compound  symmetry  system  functional  remark  result  experiment
ScPt5In2 intermetallic  I4/mmm, tetragonal  -0.75% biaxial strain in the (001) plane  PBEsol  -  mean atomic volume 16.3 A^3/atom  -
Ti4MoN5 (titanium molybdenum nitride)  I4/mmm, tetragonal  -  r²SCAN  -  electronic DOS in a window of about ±0.2 eV centered on the Fermi energy 0.427 states/eV per atom  -
Cs8SeSTe2  P2/m, monoclinic  -  r²SCAN50  -  calculated energy gap 4.58 eV  -
In4Bi  P-3m1  +1.2% shear strain between [0001] and [11-20]  PBEsol  -  R(589 nm) 86.73 %; real refractive index (589 nm) 1.531; k at 589 nm 6.304; real refractive index (193 nm) 0.150; k at 193 nm 1.896  -
21R-SiC  R3m, rhombohedral  -1% uniaxial strain along [1-100]  Tersoff (force field)  -  elastic strain energy 1.461 meV/atom; uniaxial stress (tension positive) -4.521 GPa  -
Ba2ZnP2  Cmc21  -  PBEsol  -  E_f -0.91 eV per atom  -
TlYbSe2  P63/mmc  -  PET-OMat-S (machine-learned potential)  -  elastic constant C44 20.22 GPa; Poisson's ratio (Voigt–Reuss–Hill average) 0.266; polycrystalline P-wave velocity 2.983 km s⁻¹; transverse wave speed cT in a polycrystalline solid 1.683 km s⁻¹; Debye temperature from elastic wave velocities 182.1 K  -
C10H24Cu2N4O8  P-1, triclinic  -  LDA  not the ground state  largest local spin magnetic moment μ_spin 0.000 Bohr magnetons  -
V5ReFe4  P4/mmm  -  SevenNet-l3i5 (machine-learned potential)  without LO-TO splitting  highest Γ-point phonon frequency 264 cm^-1  -
HfNbO4 (hafnium niobium oxide)  I-4m2, tetragonal  -  SevenNet-l3i5 (machine-learned potential)  -  mean atomic volume 14.0 A^3/atom  -
Ta3Ir3Cu4 intermetallic  P3m1, trigonal  -  r²SCAN  -  mean atomic volume 14.6 A^3/atom  -
Zr3AlO  Cmcm  +1.5% biaxial strain in the (001) plane  HSE06  -  electronic DOS in a window of about ±0.2 eV centered on the Fermi energy 0.411 states/eV per atom; elastic strain energy 6.046 meV/atom; mean biaxial stress (tension positive) 3.704 GPa  -
AgAlGeS4  I-4, tetragonal  -2% uniaxial strain along [001]  SCAN0  -  calculated minimum vertical band gap 4.353 eV; 50th-percentile optical transition energy 7.894 eV  -
CoRh3Cu4Al8 intermetallic  Imm2, orthorhombic  -0.75% biaxial strain in the (001) plane  PET-OMat-S (machine-learned potential)  -  elastic strain energy 1.548 meV/atom; mean biaxial stress (tension positive) -2.507 GPa  -
InFeIr2  P4/mmm  P4/mmm order with 33% unlike pairs  PBEsol+DMFT  -  calculated energy gap 0.00 eV  -
Co3Ge2S2  R-3m, rhombohedral  +2.25% shear strain between [0001] and [1-100]  PBEsol  -  magnetization M 0.06 μ_B/atom  -
La4Pd5In  P4/mmm  -  SevenNet-l3i5 (machine-learned potential)  -  E_f -0.72 eV per atom  -
ZnSe  R3m  -  mBJ  -  directionally averaged hole effective mass (harmonic mean) 0.430 m_e  ZnSe (zincblende, F-43m): hole mass 0.6 m_e (300 K)
CeReIn5 intermetallic  P4/mmm, tetragonal  -  PBEsol  -  theoretical density 9.164 g/cm^3; average nearest-neighbour interatomic distance 2.902 Å; length of lattice vector a 4.728 Å; unit-cell edge length c 7.298 Å; mean bond length between the Ce site and its 14 nearest neighbours 3.325 Å  -
Au8InSn2  C2/m  -0.75% biaxial strain in the (001) plane  PBEsol  -  calculated energy gap 0.00 eV  -
AuCu3Sn4 intermetallic  C2/m, monoclinic  -1.6% biaxial strain in the (100) plane  PBEsol  -  electronic DOS in a window of about ±0.2 eV centered on the Fermi energy 0.314 states/eV per atom; elastic strain energy 5.620 meV/atom; mean biaxial stress (tension positive) -2.863 GPa  -
karrooite (MgTi2O5)  -  +1.8% shear strain between [010] and [100]  PBEsol  -  calculated minimum vertical band gap 2.865 eV  unstrained MgTi2O5 (Cmcm): band gap 3.6 eV (298 K)
In2Al4PSb5  Cm, monoclinic  -1.2% biaxial strain in the (001) plane  ωB97X  -  calculated energy gap 5.33 eV  -
NpPd2Ge2  I4/mmm  -  LDA+SOC  -  magnetization M 0.65 μ_B/atom  -